compound, symmetry, system, theory, remark, substitution energy E_sub [eV]
TaGa3, I4/mmm, "Al substituting for Ga (site 1 of 2), 1 in 27", PET-OMAD-S (machine-learned potential), -, -0.02
NbMoSSe3, #156, "P_S defect, 1 of 4 replaced", MACE-MPA-0 (machine-learned potential), doubtful: it includes the strain energy of another functional's geometry, 2.00
vanadium aluminum carbide MAX phase, #194, "Zn_Al defect, 1 of 8 replaced", DFT-r2SCAN, -, 0.64
Cd2Zn2S3Se, P3m1, "N substituting for S (site 2 of 3), 1 in 12", DFT (LDA), doubtful: it includes the strain energy of another functional's geometry, 2.52
HfTi3Si4, #6, "Ta_Hf defect, 1 of 4 replaced", DFT-r2SCAN, doubtful: it includes the strain energy of another functional's geometry, 0.58
orthorhombic silicon disulfide, -, "Sn_Si defect, 1 of 16 replaced", r²SCAN+D3(BJ), -, 1.46
Hf3Zr2N5, #12, "Ta_Zr defect, 1 of 6 replaced", PET-OMat-S (machine-learned potential), -, 1.77
kalsilite (KAlSiO4), #173, "Sb_Si defect, 1 of 6 replaced", DFT-PBEsol, -, 6.57
CoNiSi4, #123, "Au_Ni defect, 1 of 4 replaced", PET-OMat-S (machine-learned potential), -, 2.06
AlGaAs2, #123, "Zn_Al defect, 1 of 8 replaced", SevenNet-0 (machine-learned potential), -, 0.27
LiSc2Pt, #225, "Ti_Sc defect, 1 of 16 replaced", DFT-PBEsol, -, 0.75
GeSi2, #1, "Sn_Si defect (site 2 of 8), 1 of 16 replaced", RPBE, doubtful: it includes the strain energy of another functional's geometry, 0.53